DFT results

| Formula | System | Functional | Remark | Result |
|---|---|---|---|---|
| gas-phase ion-pair formation e⁻ + ZrF2(NMe2) → ZrF(NMe2)⁺ + F⁻ + e⁻ | - | r²SCAN-D4//ωB97X-D3(BJ) | not checked against measurements | thermochemical threshold energy at 0 K 9.75 eV |
| the reaction CHOH* → HCO* + H* on Al-terminated RuAl(100) | - | harmonic transition-state theory on rev-vdW-DF2 | this method missed its lab check on barriers | log10 of the forward rate constant in s⁻¹ (200 °C) 7.7; log10 of the forward rate constant in s⁻¹ (300 °C) 8.6; log10 of the forward rate constant in s⁻¹ (400 °C) 9.3; log10 of the backward rate constant in s⁻¹ (300 °C, per site at unit coverages) 0.6 |
| the aqueous cleavage of the Si-N bond of Si(NHSiH3)(OSiH3)(OH)-NHSiH3 (a cluster model of silicon oxynitride) by acid hydrolysis with H3O⁺ | 3 further explicit waters, etchant at 1 mol/L, a second alternative to the lowest path found, associative path | LC-ωPBE-D3(BJ)/SMD//B3LYP-D4 | this method missed its lab check; ωB97M-V's Si-N barriers are far below those from measured etch rates | Gibbs energy barrier at 25 °C (largest rise from the reactants or any minimum reached first) 55.2 kJ/mol |
| a-Al2O3 slab with 7.2 surface OH per nm² | reaction Ru(tmm)(CO)3 → Ru(tmm)(CO)2* + CO (Ru(tmm)(CO)3 = tricarbonyl(trimethylenemethane)ruthenium) at a full inhibitor layer of acetic acid (bound by AcOH + OH* → C2H3O2* + H2O; 5.4 per nm²), 1.11 nm² cell, gas at 10 Pa | transition-state theory on HSE06-D3(BJ)//r²SCAN+rVV10 | not checked against measurements; a higher saddle may lie on the way; a surface atom is drawn up, over an unknown barrier; an unconfirmed saddle; one patch of a glass that a learned potential made; the reference layer relaxed to a lower form; the slab has a lower form; with estimated vibrations | log10 of the rate constant of the reaction from the adsorbed state in s⁻¹ (250 °C) -17.6 |
| amorphous In-Ga-Zn-O (In:Ga:Zn = 1:3:6) | O atom (neighbours Ga at 1.82 Å (which has 4 O), Zn at 1.97 Å (5 O), In at 2.03 Å (6 O)), defect-free, quenched sample 4, 1 eV broadening, energy scale calibrated to ZnO's measured peak | r²SCAN with a full core hole | not checked against measurements; a learned potential made the glass | peak cross-section of the O K-edge absorption (1st of 3 peaks) 0.78 Mb; peak cross-section of the O K-edge absorption (2nd of 3 peaks) 0.94 Mb; peak cross-section of the O K-edge absorption (3rd of 3 peaks) 0.36 Mb |
| organosilicate glass (SiCOH) in porous form (methyl:Si = 2:3, cell formula Si27C18O45H54) | one CO2 molecule, at one cell's lowest site, centred 2.64 Å from the nearest atom of the undisturbed glass, closest contact O to H 2.58 Å | r²SCAN on r²SCAN+rVV10 geometries | not checked against measurements; the glass is a bond-switching model | solution energy (from the free gas, negative if bound) -0.18 eV |
| SiIOC(CH3)(CHC(CH3)(O))(a) fragmentation to acac(a) + SiI(a) on (011)-oriented PtSi with a terminating layer of Si (axes chosen so that b < a < c) | acac: acetylacetonate | optB88-vdW//rev-vdW-DF2 | not checked against measurements | reaction energy (each species adsorbed separately) 0.63 eV |
| gas-phase dissociative ionization e⁻ + SbH2(NHMe) → SbH2 + NHMe⁺ (rearranged) + 2 e⁻ | - | ωB97M-V//ωB97X-D3(BJ) | not checked against measurements | thermochemical threshold energy at 0 K 8.22 eV |